compound & case & functional & remark & QCC C_Q for Zn-67 [MHz] \\
\hline
amorphous InZnO_x (In/Zn = 1/3) & Zn atom (bonded to 4 O at 1.95 to 2.09 Å), defect-free quenched configuration #1 & r²SCAN with semicore states & such values missed their lab check; a learned potential made the glass & 23.0 \\
amorphous In-Ga-Zn oxide (In:Ga:Zn = 1:3:2) & Zn atom (bonded to 4 O at 1.92 to 2.11 Å), defect-free, quenched sample 2 & HSE06 on r²SCAN geometries & such values missed their lab check; a learned potential made the glass & 28.2 \\